r²SCAN ΔSCF on r²SCAN+rVV10 geometries predicts that a surface Ti atom (bonded to 8 Si, and to F of the adsorbate; 0.1 Å above the adsorbate-free surface's top heavy atom; one of 2 alike) beside reacted F2 (split into 2 × F (on Ti)) on bare C54-TiSi2(001) (coverage 0.64 per nm²) (remark: its lab check passed, but had no case like this; the thin slab distorts; the surface is metastable, as it has a lower form; other products may be lower) has a Ti 2p3/2 relative binding energy (substrate line set to zero) of 1.17 eV, a Ti 2p3/2 BE shift from the substrate line (initial-state part only) of 1.39 eV and a final-state (screening) contribution to the Ti 2p3/2 binding energy shift from the substrate line of -0.22 eV.